First-principles data

Formula; Symmetry; Theory; Remark; Result
ZrMgN2; R-3m; diffusion Monte Carlo on cohesion (with LDA's fixed nodes); -; atomisation energy per atom calculated with diffusion QMC 5.89 eV per atom
AuCAs; Pm; r²SCAN+rVV10; -; formation energy 0.03 eV per atom
Fe7Nb3Zr2; P-3m1; r2SCAN; the magnetic order is undecided; "maximum magnetic moment on an individual atom 2.70 μB; μ0M 0.18 T; absolute spin polarisation at the Fermi level 2 %; energy advantage of parallel spin alignment over the best alternative arrangement -44.3 meV per magnetic atom"
Ba3Mn4Hg2As4; P-3m1; r2SCAN; -; "modulus of rigidity (G) 25 GPa; Young's modulus of elasticity 64 GPa"